1. Ta3Nb4Rh (space group P4/mmm), (110) surface, 4.6 Å film: r2SCAN vacuum work function 4.4 eV
2. InCu4Tb (space group F-43m), palladium-for-copper substitution (Pd_Cu), 1 out of 16: SevenNet-l3i5 (machine-learned potential) energy of substitution -1.0 eV
3. InAl3La4Se8 (space group Cm): HSE06 volume per atom 25 Å3/atom
4. MoZrSi4C6 (space group Pmm2): HSE06 D(E) averaged from about 0.4 eV below to about 0.4 eV above E_F 0.125 states/eV per atom
5. InBNP(010) slab (space group Cm), 6.0 Å thin film: HSE06 computed direct gap E_g,dir 1.754 eV
6. Ti4Mo (space group P21/m), (010) surface, 4.4 Å film: BEEF-vdW vacuum work function 3.9 eV
7. BiAg2O3 (space group Pnn2): GW (G₀W₀@PBE) computed gap between the highest occupied and lowest unoccupied levels 1.118 eV
8. Ni4La2GeP3 (space group Cmm2), selenium-for-phosphorus substitution (Se_P) (site 3 of 3), 1 out of 9: MACE-MPA-0 (machine-learned potential) energy of substitution 0.5 eV
9. Ti2O3 (titanium(III) oxide) (space group Immm), phosphorus-for-oxygen substitution (P_O) (site 1 of 2), 1 out of 27: r2SCAN unit-cell parameter a 3.015 Å, lattice parameter b 3.903 Å, lattice constant c 9.260 Å, mean dopant–neighbour distance over the 4 closest atoms 2.227 Å, ΔV/V (per-atom volumes) 3.713 %
10. Sc3NiAl5 (space group P-62m): PBEsol (remark: without LO-TO splitting) highest-frequency Γ mode without LO–TO splitting 371 1/cm
11. 2H-CuYO2 (space group P63/mmc), gold-for-yttrium substitution (Au_Y), 1 out of 8: rev-vdW-DF2 computed largest gap near E_F 1.232 eV, computed gap between the highest occupied and lowest unoccupied levels 0.844 eV; vs measured: undoped CuYO2 (phase not stated): optical gap 3.5 eV
12. Zn4CsAs3 (space group P4/mmm), radium-for-cesium substitution (Ra_Cs), 1 out of 4: PET-MAD-S 1.6+D3(BJ) (machine-learned potential) energy of substitution -0.9 eV
13. GaCdZnLiSe4 (space group I-4): r2SCAN B_0 48 GPa
14. Al4Ca(100) slab (space group I4/mmm), 4.3 Å thin film: PBEsol+D3 vacuum work function 3.9 eV
15. Mn2Rh6B (space group Fm-3m): PBEsol D(E) averaged from about 0.2 eV below to about 0.2 eV above E_F 1.109 states/eV per atom, DOS spin polarization near E_F 56.88 %, G_Hill 105.9 GPa, VRH Young's modulus 275.9 GPa, elastic stiffness constant C11 365.0 GPa, elastic stiffness constant C12 167.6 GPa
16. Sc2AsSb (space group P63/mmc), neutral Li interstitial, 32-atom cell: PBEsol D(E) averaged from about 0.4 eV below to about 0.4 eV above E_F 0.356 states/eV per atom